Y-substituted wurtzite GaN (33.3% cation-site substitution), no applied stress, one SQS realization with cell contents Ga32Y16N48, uniformly poled (one domain); r2SCAN+rVV10 (remark: not checked against measurements); elastic constant C11: 234 GPa; elastic constant C12: 129 GPa; elastic constant C13: 118 GPa; elastic constant C33: 216 GPa; elastic constant C44: 62 GPa
*SiI2N(C(CH3)(NCH3))(CH3) → *SiIN(C(CH3)(NCH3))(CH3) + *I on RuSi(110) (CsCl type, Ru/Si-term.); rev-vdW-DF2 (remark: not checked against measurements); reaction energy (each species adsorbed separately): -0.40 eV
amorphous InGaZnO_x (In/Ga/Zn molar ratio 2/2/1), O atom (bonded to 3 In; 3.75 Å from the defect) at interstitial H (charge -1; as a hydroxyl; nearest metals Zn at 2.6 Å, In at 2.7 Å, In at 2.8 Å, In at 3.0 Å and Ga at 3.2 Å); r2SCAN (remark: such values missed their lab check; a learned potential made the glass; metals trap two of the electrons, and in HSE06 such forms are almost never as stable as charge +1; includes a lasting rearrangement of the glass); quadrupole coupling C_Q of ¹⁷O: 5.26 MHz; field-gradient asymmetry η: 0.41
bare Rh(111), O atom (in CHO2; bonded to H and C) of reacted HCOOH (split into CHO2 (on Rh) and H (on Rh)), coverage 1.01 per nm²; PBEsol ΔSCF on r2SCAN+rVV10 geometries (remark: not checked against measurements; other products may be lower); core-level O 1s binding-energy shift (relative to O bonded to H and C in gaseous HCOOH, after adding the adsorbate-free surface's work function): -2.68 eV
gas-phase dissociative electron attachment e⁻ + GeEtCl3 → GeCl3 + C2H5⁻; B2GP-PLYP-D3(BJ)//ωB97X-D3(BJ) (remark: not checked against measurements); thermochemical threshold energy at 0 K: 3.60 eV
F on O's site in amorphous In-Ga-Zn oxide (In:Ga:Zn = 5:1:6), at an O site originally bonded to Ga at 1.90 Å, Zn at 1.97 Å, In at 2.11 Å, Zn at 2.12 Å, Fermi level at the conduction band minimum, against ½F2 and ½O2; r2SCAN (remark: a learned potential made the glass; not checked against measurements; one site in one model); formation energy (charge +1): -1.50 eV
reaction Mo(cyclo[CCHCHCHCHCH])* → Mo* + cyclo[CCHCHCHCHCH]* on Mo(321) precovered with 7.2 C per nm², slab cell with a surface area of 1.11 nm²; rev-vdW-DF2 (remark: this method missed its lab check on clean surfaces' barriers; the barrier may be far too high, as the path may not begin at the reactant's lowest pose; the surface itself rearranges); energy of the transition state less that on the clean surface, both relative to the gas: -0.18 eV
hydroxylated m-ZrO2(-111), bridging OH coverage 4.5 nm⁻², MoO2Cl2 adsorbed on a full inhibitor layer of aniline (bound by aniline + OH* → C6H6N* + H2O; 2.3 per nm²), in-plane cell area 1.33 nm²; transition-state theory on r2SCAN+rVV10 (remark: not checked against measurements; with estimated vibrations); Arrhenius activation energy of molecular desorption (400 °C): 2.14 eV; log10 of the prefactor of molecular desorption in s⁻¹ (400 °C): 18.7; log10 of the rate constant of molecular desorption in s⁻¹ (250 °C): -1.9; log10 of the rate constant of molecular desorption in s⁻¹ (400 °C): 2.7; log10 of the rate constant of molecular desorption in s⁻¹ (550 °C): 5.6
pristine C54 TiSi2(001), surface Ti atom (bonded to 8 Si, and to C of the adsorbate; level with the adsorbate-free surface's top heavy atom) beside reacted GaEt3 (split into C4H10Ga (on Si and Ti) and C2H5 (on Si and Ti)), surface concentration Γ = 0.64 nm⁻²; RPBE ΔSCF on r2SCAN+rVV10 geometries (remark: its lab check passed, but had no case like this; the thin slab distorts; the surface is metastable, as it has a lower form; its calibration, in a metal, may not carry over; other products may be lower); core-level Ti 2p3/2 binding energy (from the Fermi level, calibrated to one measured line): 453.76 eV
gaseous Hf(OSiH3)(CH3O)(MeCp)(CH3); ωB97X-D3(BJ); dipole moment: 2.30 D
amorphous InGaZnO_x (In/Ga/Zn molar ratio 1/2/1), Ga atom (with a share of the trapped electrons; neighbours O at 1.88, 1.88 and 1.89 Å; nearest metal In at 2.67 Å; 1.57 Å from the defect) at an O vacancy (charge 0; the missing O was bonded to 1 In, 2 Ga and 1 Zn; nearest metals Ga at 1.6 Å, In at 1.6 Å, Zn at 1.9 Å, Ga at 3.2 Å and Ga at 3.2 Å); r2SCAN ΔSCF (remark: not checked against measurements; a learned potential made the glass; includes a lasting rearrangement of the glass); core-level Ga 2p binding-energy shift (relative to its element's mean in the defect-free film): -0.40 eV
the aqueous cleavage of the Si-O bond of SiF3-OSi(OH)3 (a cluster model of SiO2) by water (helped by H2SO4), 3 further explicit waters, etchant at 1 mol/L, its parts already together, associative path; r2SCAN-D4/SMD//B3LYP-D4 (remark: this method missed its lab check); Gibbs energy of the reactant complex relative to the separated reactants (25 °C): 9.5 kJ/mol; Gibbs energy of the first intermediate relative to the separated reactants (adduct, 25 °C): 21.6 kJ/mol; Gibbs energy of the second transition state relative to the separated reactants (2 H transfers, 25 °C): 44.7 kJ/mol; Gibbs energy of the second intermediate relative to the separated reactants (adduct, 25 °C): 26.0 kJ/mol; Gibbs energy of the third transition state relative to the separated reactants (H transfer, 25 °C): 32.1 kJ/mol; Gibbs energy of the third intermediate relative to the separated reactants (adduct, 25 °C): 27.2 kJ/mol
an isolated pair of neutral Ne and Mn atoms, lowest electronic state found, relative to the separate atoms; scalar-relativistic r2SCAN (remark: not checked against measurements); interaction energy (0.4 Å apart): 1022.1 eV; interaction energy (0.45 Å apart): 715.8 eV; interaction energy (0.5 Å apart): 511.3 eV; interaction energy (0.6 Å apart): 279.3 eV; interaction energy (0.7 Å apart): 167.3 eV; interaction energy (0.8 Å apart): 107.8 eV
anatase TiO2 co-doped with 1 Lu on Ti and 1 F on O sites per 8 formula units, lowest arrangement found, stress-free, space group Cmm2, the ideal anatase cell's axes a ≤ b; PBEsol (remark: not checked against measurements; includes local shifts around the defects); mean polar displacement of Ti along a: 0.000 Å; mean polar displacement of Ti along b: 0.000 Å; mean polar displacement of Ti along c: 0.046 Å
reaction MoCl4* + H* → MoCl3* + HCl* on Si-terminated tetragonal MoSi2(112); harmonic transition-state theory on rev-vdW-DF2 (remark: this method missed its lab check on barriers; the barrier may be too low, as DFT didn't follow the whole path); log10 of the forward rate constant in s⁻¹ (200 °C, per site at unit coverages): -1.9; log10 of the forward rate constant in s⁻¹ (300 °C, per site at unit coverages): 0.7; log10 of the forward rate constant in s⁻¹ (400 °C, per site at unit coverages): 2.6; log10 of the backward rate constant in s⁻¹ (300 °C, per site at unit coverages): -3.7
wurtzite GaN [P63mc], Sn on Ga's site, charge +1, no free-carrier scattering, 1e20 defects/cm³; r2SCAN + T-matrix and Boltzmann transport (remark: this method missed its lab check on dopants that give free carriers); mean phonon-defect scattering rate from the mass change alone (1 THz): 0.024 ns⁻¹; mean phonon-defect scattering rate from the mass change alone (1.5 THz): 0.13 ns⁻¹; mean phonon-defect scattering rate from the mass change alone (2 THz): 0.50 ns⁻¹; mean phonon-defect scattering rate from the mass change alone (3 THz): 4.8 ns⁻¹; mean phonon-defect scattering rate from the mass change alone (4 THz): 39 ns⁻¹; mean phonon-defect scattering rate from the mass change alone (6 THz): 21 ns⁻¹
EtSH adsorbed on fluorinated monoclinic HfO2(001), with 7.6 bridging F per nm², molecularly adsorbed at 0.95 per nm²; r2SCAN+rVV10 (remark: one of several forms of this termination; the surface is metastable, as it has a lower form); deformation energy of the surface: 0.24 eV; deformation energy of the adsorbate: 0.02 eV; interaction energy of the deformed adsorbate and surface: -1.46 eV; nonlocal dispersion term of the adsorption energy: -0.32 eV
beryllium-doped InP (F-43m) with a dopant concentration of 3.1×10²⁰ atoms/cm³ (1.56% of the indium replaced), ordered neutral dopants, r2SCAN+rVV10 lattice parameters of the pristine host, spin-orbit coupling neglected; LAK on r2SCAN geometries (remark: not checked against measurements); number of free holes per dopant: 1
gallium(III) phosphide, hydrogen interstitial defect (H_{i}), charge 0, spin 1/2, about C3v symmetry, nucleus: P with 4 Ga at 2.35 to 2.36 Å, 4.52 Å from the atom with the most spin, mean of 6 alike; PBEsol on HSE06 geometries (remark: this charge is never the stable one); net spin on the atom (in its Voronoi cell): 0.007 electrons
amorphous WO3 with 4.1 OH/nm² (model of the native oxide on W), reaction O-H* + Ru(C6H6)(chd) → O-Ru(C6H6)(chd·H)* (Ru(C6H6)(chd) = (benzene)(1,3-cyclohexadiene)ruthenium), in-plane cell area 1.46 nm²; rev-vdW-DF2//r2SCAN+rVV10 (remark: r2SCAN+rVV10 missed its lab check on barriers; a lower path may exist; one patch of a glass that a learned potential made; the saddle may be that of another motion); activation barrier (from the adsorbed state): 0.34 eV; transition-state energy (relative to the separated reactants): -0.52 eV
Mo adatom on Al/Mo-terminated A15 Mo3Al(100), without reconstruction, thermodynamically most stable termination; PBEsol + transition-state theory with r2SCAN vibrations (remark: the same calculation in r2SCAN missed its lab check on pure metals' adatoms; a lower path may exist; this ideal face wouldn't be stable in equilibrium); log10 of the defect's own diffusion coefficient in cm²/s at 300 °C (along the slower of two perpendicular surface axes): -23.1; log10 of the surface mass-transport diffusivity δD in cm³/s at 100 °C (along the slower of two perpendicular surface axes, stoichiometric crystal): -51.8; log10 of the surface mass-transport diffusivity δD in cm³/s at 300 °C (along the slower of two perpendicular surface axes, stoichiometric crystal): -37.2; log10 of the surface mass-transport diffusivity δD in cm³/s at 400 °C (along the slower of two perpendicular surface axes, stoichiometric crystal): -33.2
gas-phase reaction MoO2(iPr-amd)2 → MoO(iPr-amd)2 + O, iPr-amd: N,N'-diisopropylacetamidinato; a collision-limit estimate on ωB97M(2)//PBE0-D3(BJ) (remark: not checked against measurements; the functionals disagree widely); log10 of an upper bound on the high-pressure rate constant in s⁻¹ (200 °C): -41.8; log10 of an upper bound on the high-pressure rate constant in s⁻¹ (300 °C): -31.4; log10 of an upper bound on the high-pressure rate constant in s⁻¹ (400 °C): -24.1
gaseous COI2, name: diiodooxocarbon; ωB97M-V//ωB97X-D3(BJ) (remark: not checked against measurements; spin-contaminated); anion vertical detachment energy: 3.46 eV
beta-Ga2O3 [C2/m], N on O's site, threefold (two tetrahedral Ga neighbors) O site, charge -1, no free-carrier scattering, averaged over directions; HSE06 (partly with r2SCAN force constants) + T-matrix and Boltzmann transport (remark: the same calculation in r2SCAN missed its lab check on dopants that give free carriers; the defect's scattering is probably a little low); lattice thermal conductivity at 300 K (1e17 defects/cm³): 16.2 W/(m K); lattice thermal conductivity at 300 K (1e18 defects/cm³): 16.2 W/(m K); lattice thermal conductivity at 300 K (1e19 defects/cm³): 16.2 W/(m K); lattice thermal conductivity at 300 K (1e20 defects/cm³): 15.7 W/(m K); lattice thermal conductivity at 300 K (1e21 defects/cm³): 13.0 W/(m K)